Simulation summary

formula & space group & case & functional & result \\
\hline
Ag2MnS4Sn & No. 121 & - & GGA-PBE & largest spin moment on one atom 4.100 μB \\
AuGaTe2 & No. 156 & +1% biaxial strain in the (0001) plane & DFT-LDA & strain normal to the (0001) plane -0.794 % \\
MnFe2Co4Ni5 & Pmmm & +1.2% uniaxial strain along [001] & GGA-PBEsol & volume 11 Å³ per atom \\
ilmenite-type ZnSnO3 & R-3 & - & PBE+D3(BJ) & energy relative to the R32 structure -4.74 meV/atom \\